Simulation summary

| Compound | System | Functional | Remark | O 1s binding energy shift without final-state effects, relative to the O average in the defect-free film [eV] | Initial-state oxygen 1s core-electron binding energy minus that of the same atom without the defect [eV] |
|---|---|---|---|---|---|
| amorphous InGaZnO4 with a low mass density of 5.53 g cm⁻³ | O atom (bonded to 1 In, 1 Ga and 1 Zn; 3.22 Å from the defect) at an O vacancy holding one H (charge -1; as H on metal; the missing O was bonded to 1 In, 1 Ga and 1 Zn; nearest metals Zn at 1.8 Å, In at 2.4 Å, Ga at 2.8 Å, In at 2.9 Å and Zn at 3.0 Å) | r2SCAN meta-GGA | not checked against measurements; a learned potential made the glass; metals trap two of the electrons, and in HSE06 such forms are almost never as stable as charge +1; includes a lasting rearrangement of the glass; without the cell's charged background, about 0.2 eV higher per unit of positive charge; with the core hole its sign may differ | -0.09 | -0.02 |